compound & space group & case & method & result \\
\hline
Ru2Co3Si10 & R-3m & - & PBEsol & mean atomic volume 13 Å^3/atom \\
Ca4Ir2Ni2AlGa & C2 & - & PBEsol & mean atomic volume 19 Å^3/atom \\
NbMoTe4 & Amm2, No. 38 & uniaxially strained by -0.8% along [100] & rev-vdW-DF2 & mean atomic volume 26 Å^3/atom \\
Pb2BiNbO6 & C2/m & - & r2SCAN & directionally averaged hole effective mass (harmonic mean) 0.490 m₀; G_H 38.56 GPa; Young's modulus (Voigt–Reuss–Hill average) 104.7 GPa; Poisson's ratio ν_H in the Hill approximation 0.357; longitudinal wave velocity of the polycrystalline aggregate 4.403 km s⁻¹ \\